Calculated properties

With optB88-vdW//rev-vdW-DF2, we obtain for the reaction H2* → 2 H* on Ru(0001) precovered with 1.9 dmbd per nm² (1.59 nm² cell, dmbd: 2,3-dimethylbutadiene) (remark: the same calculation in rev-vdW-DF2 missed its lab check on clean surfaces' barriers; an adsorbed state may be short-lived) an activation barrier from the adsorbed reactant of 0.01 eV. Calculations on the ligand-dissociation step Rh(cyclo[CCHCHCHCH])* ⟶ Rh* + cyclo[CCHCHCHCH]* at the Rh(211) surface with RPBE//rev-vdW-DF2 yield an activation barrier from the adsorbed reactant of 0.87 eV. With optB88-vdW//rev-vdW-DF2, we obtain for SiBrI3* → SiI3* + Br* on the Si-terminated NbSi2(10-12) surface (remark: the same calculation in rev-vdW-DF2 missed its lab check; the path may rise further; it probably has a faster way to split; only an estimate, as no saddle converged; further bonds break past the saddle) an activation barrier from the adsorbed reactant of 0.16 eV and an energy of the transition state relative to the gas-phase reactant of -0.77 eV. Calculations on the reaction CH4* → CH3* + H* on Mo(110) precovered with 5.3 CH3 per nm² (1.12 nm² cell) with r²SCAN+rVV10//rev-vdW-DF2 (remark: the same calculation in rev-vdW-DF2 missed its lab check on clean surfaces' barriers; the barrier may be too high, as the path starts above the reactants' lowest state) yield an activation barrier from the adsorbed reactant of 1.12 eV, a reverse activation barrier from the separately adsorbed products of 1.17 eV, an energy of the transition state relative to the gas-phase reactant of 0.96 eV and an energy of the transition state less that on the clean surface, both relative to the gas of 0.47 eV. Calculations on the H-transfer step from adsorbed CCHCHCCCHO to the Ir(211) surface, CCHCHCCCHO* → CCHCHCCCO* + H* with rev-vdW-DF2 (remark: this method missed its lab check) yield an activation barrier from the adsorbed reactant of 0.78 eV. Calculations on the dissociation AlH(acac)* → AlH* + acac* on the Al/Sc-terminated Al3Sc(111) surface (acac: acetylacetonate) with rev-vdW-DF2 (remark: this method missed its lab check; DFT didn't follow the whole path) yield an activation barrier from the adsorbed reactant of 0.67 eV. With optB88-vdW//rev-vdW-DF2, we obtain for decomposition of adsorbed Ti(NH)Cl4 to adsorbed TiCl4 and adsorbed NH on N/Ti-terminated TiN(100) (remark: the same calculation in rev-vdW-DF2 missed its lab check; the barrier may be too low, as DFT didn't follow the whole path) an activation barrier from the adsorbed reactant of 1.99 eV. With RPBE//rev-vdW-DF2, we obtain for the decomposition of chemisorbed or physisorbed Rh(CH2CHCH2)3 to surface-bound Rh(CH2CHCH2)2(CH2CHCH) and H on Al/Rh-terminated RhAl(110) (remark: the barrier may be too low, as DFT didn't follow the whole path; the reactant is unbound in this method, so this means little) an activation barrier from the adsorbed reactant of 0.71 eV.